DFT results

We ran PBE on a (11-20) slab of C1 Ge1 Si2 in R3m (3.4 Å film) and found that its nearest-neighbor distance averaged over all atoms is 1.944 angstrom, its distance between the top and bottom atomic planes of the slab is 2.959 angstrom and its separation of the closest pair of atoms is 1.783 angstrom.
We ran PBE+D3(BJ) on a sheet of ReSSe in P-1 (2 layers) and found that its nearest-neighbor distance averaged over all atoms is 2.414 angstrom, its thickness d from the bottommost to the topmost atom is 9.954 angstrom and its average interlayer spacing is 6.163 angstrom.
We ran PBEsol on the (010) surface of Ti2VCN2 in Immm (8.3 Å film) and found that its nearest-neighbor distance averaged over all atoms is 1.997 angstrom, its distance between the top and bottom atomic planes of the slab is 6.386 angstrom and its separation of the closest pair of atoms is 1.886 angstrom.
We ran PBEsol on the (110) surface of CoCuAl2 in P4/mmm (6.1 Å film) and found that its nearest-neighbor distance averaged over all atoms is 2.450 angstrom, its distance between the top and bottom atomic planes of the slab is 4.193 angstrom and its separation of the closest pair of atoms is 2.371 angstrom.
We ran PBE on a (11-20) slab of ordered CdSe0.5Te0.5 in P3m1 (6.8 Å film) and found that its nearest-neighbor distance averaged over all atoms is 2.674 angstrom, its distance between the top and bottom atomic planes of the slab is 5.056 angstrom and its separation of the closest pair of atoms is 2.600 angstrom.
We ran PBEsol on a (100) slab of TiAl3-type VPd3 (5.7 Å film) and found that its nearest-neighbor distance averaged over all atoms is 2.640 angstrom, its distance between the top and bottom atomic planes of the slab is 3.874 angstrom and its separation of the closest pair of atoms is 2.605 angstrom.
We ran PBEsol on a (0001) slab of indium gallium oxide (InGaO3) in R-3 (9.4 Å film) and found that its nearest-neighbor distance averaged over all atoms is 1.986 angstrom, its distance between the top and bottom atomic planes of the slab is 7.197 angstrom and its separation of the closest pair of atoms is 1.907 angstrom.
We ran PBE on the (11-20) surface of GaAlSbBi in R3m (6.7 Å film) and found that its nearest-neighbor distance averaged over all atoms is 2.719 angstrom, its distance between the top and bottom atomic planes of the slab is 5.127 angstrom and its separation of the closest pair of atoms is 2.690 angstrom.